DFT results

[GGA-PBEsol] ordered Ge0.9Si0.1 (space group R3m, No. 160), neutral V_Ge (site 2 of 9), Si-rich environment, 30 atoms per supercell (remark: doubtful): formation energy = 2.36 eV
[PET-OMat-S (machine-learned potential)] Pt3SSe5 (space group P3m1), neutral S-on-Pt antisite (site 1 of 3), 36-atom cell, from the pure elements (remark: doubtful: it includes the strain energy of another functional's geometry): formation energy = 2.55 eV
[GGA-PBEsol] GaAlN2 (space group Cm), neutral Ga vacancy (site 1 of 3), 36-atom cell, from the pure elements: formation energy = 7.69 eV
[r²SCAN] Al6YLa (space group P-6m2, No. 187), neutral V_La, 48 atoms per supercell, pure elements as reference: formation energy = 3.78 eV
[rev-vdW-DF2] ordered Mg0.5Cd0.5Ag (space group Fm-3m, No. 225), neutral Cd_Ag, 32 atoms per supercell, pure elements as reference (remark: doubtful: it includes the strain energy of another functional's geometry): formation energy = 0.26 eV
[GGA-PBE] SiO2 (space group C2, No. 5), neutral V_O (site 5 of 5), O-rich environment, 36 atoms per supercell (remark: doubtful: it includes the strain energy of another functional's geometry): formation energy = 5.19 eV
[GGA-PBE] ordered Sn0.2Si0.8C (space group P3m1, No. 156), neutral Li_i, 30 atoms per supercell, pure elements as reference (remark: doubtful): formation energy = 1.86 eV
[GGA-PBEsol] NbIr2BiS8, neutral V_Ir (site 2 of 2) in a sheet, 36 atoms per supercell, pure elements as reference: formation energy = 3.90 eV
[PBE+D3] Zn4CdMgO6 (space group P3m1, No. 156), neutral V_Zn (site 1 of 4), 36 atoms per supercell, pure elements as reference (remark: doubtful: it includes the strain energy of another functional's geometry): formation energy = 6.01 eV
[PET-OMAD-S (machine-learned potential)] AlGa5Sb6 (space group P2, No. 3), neutral V_Ga (site 3 of 3), 24 atoms per supercell, pure elements as reference: formation energy = 2.17 eV
[WC] wurtzite GaN (space group P63mc), neutral N-on-Ga antisite, 36-atom cell, Ga-rich (remark: doubtful: it includes the strain energy of another functional's geometry): formation energy = 8.74 eV
[r²SCAN] Hf4ZrN5 (space group I4/m), neutral N vacancy (next to 5 Hf and 1 Zr), 30-atom cell, from the pure elements: formation energy = 3.65 eV